Calculated properties

| Crystal | Space group | Functional | Remark | Energy of mixing ΔE_mix (reference states: YTiPd6 and YTiCu6, both in space group Pmm2) [meV per atom] |
|---|---|---|---|---|
| intermetallic YTiCu5Pd | Pmm2, No. 25 | WC | doubtful: it includes the strain energy of another functional's geometry | -8.846 |
| intermetallic YTiCu3Pd3 | Pm, No. 6 | DFT-PBEsol | doubtful: the cell and its end members may not have kept one structure | -28.79 |